DFT results

1. HfZr3Se7S (space group C2, No. 5): revTPSS (remark: doubtful: it includes the strain energy of another functional's geometry) energy of mixing from HfZr3S8 and HfZr3Se8 in the C222 structure -0.666 meV/atom